reaction Ru(acac)* + O* → Ru(CH3C(O)CHC(CH2)O)* + OH* on Ru(0001), acac: acetylacetonate / r²SCAN+rVV10//rev-vdW-DF2 (remark: this method puts whole depositions too far uphill) / reaction energy with each species adsorbed separately: -0.10 eV
silanol-terminated SiO2(101) in the α-cristobalite structure, αOH = 4.9 OH/nm² (single silanols only), reaction O-Hf(C5H5)(NMe2)2* + H2 → O-HfH(C5H5)(NMe2)* + HNMe2 (co-reactant's ligand exchange; following O-H* + HfCp(NMe2)3 → O-Hf(C5H5)(NMe2)2* + HNMe2; the grafted Hf is bonded to one O of the surface), in-plane supercell area 1.63 nm² / HSE06-D3(BJ)//r²SCAN+rVV10 (remark: not checked against measurements; other bonds change too) / reaction energy from separated reactants to separated products: 0.90 eV / pre-desorption reaction energy, from separated reactants to adsorbed products: -0.02 eV / energy needed to release the adsorbed product into the gas phase: 0.92 eV
step in which adsorbed MoHF5 and adsorbed H react to give adsorbed MoF5 and adsorbed H2 on Mo(110) / rev-vdW-DF2 (remark: this method puts whole depositions too far uphill) / reaction energy with each species adsorbed separately: 0.17 eV